With GGA-PBEsol, we obtain for ordered W0.5Mo0.5Si(10-10) (P-3m1) (5.4 Å film) a surface energy of 2.31 J/m².
Calculations on intermetallic Fe2PtPd(100) (I4/mmm) (5.7 Å film) with PET-OMat-S (machine-learned potential) yield a surface energy of 2.00 J/m².
With DFT-LDA, we obtain for the (100) surface of Sr2HfSnO6 (strontium hafnium tin oxide) (I4/m) (8.5 Å film) a surface energy of 1.47 J/m².
Calculations on Hg5S2Se2Te(100) (Imm2) (4.3 Å film) with GGA-PBEsol yield a surface energy of 0.16 J/m².
Calculations on lanthanum copper oxyselenide(100) (P4/nmm) (6.0 Å film) with vdW-DF-C09 yield a surface energy of 1.14 J/m².
With PBE+D3(BJ), we obtain for B1 lithium chloride(110) (5.4 Å film) (remark: doubtful: it includes the strain energy of another functional's geometry) a surface energy of 0.57 J/m².
Calculations on Ga5P2As2Sb(11-20) (R3m) (6.1 Å film) with MACE-MPA-0 (machine-learned potential) yield a surface energy of 0.54 J/m².
With GGA-PBE, we obtain for the (10-10) surface of SrCu4As2 (strontium copper arsenide) (R-3m) (3.6 Å film) a surface energy of 0.91 J/m².
With GGA-PBE, we obtain for the (010) surface of PdNiGe2 (palladium nickel germanide) (P21/m) (5.3 Å film) a surface energy of 1.13 J/m².
With MACE-MPA-0+D3(BJ) (machine-learned potential), we obtain for BaTeS2(100) (P-421m) (3.6 Å film) a surface energy of 0.57 J/m².
With r2SCAN meta-GGA, we obtain for In3P2As(010) (Imm2) (12.6 Å film) a surface energy of 0.71 J/m².
Calculations on B20 PtAl(001) (P213) (7.4 Å film) with WC (remark: doubtful: it includes the strain energy of another functional's geometry) yield a surface energy of 1.67 J/m².
With SevenNet-0 (machine-learned potential), we obtain for Na2ClF(110) (P4/mmm) (10.6 Å film) a surface energy of 0.07 J/m².
Calculations on TiSiGe(100) (Fdd2) (6.1 Å film) with MACE-MPA-0 (machine-learned potential) yield a surface energy of 1.70 J/m².
Calculations on YCuAsP(100) (P4/nmm) (7.6 Å film) with GGA-PBEsol yield a surface energy of 1.40 J/m².
With GGA-PBE, we obtain for diaspore-type HGaO2(010) (7.4 Å film) (remark: doubtful: it includes the strain energy of another functional's geometry) a surface energy of 1.33 J/m².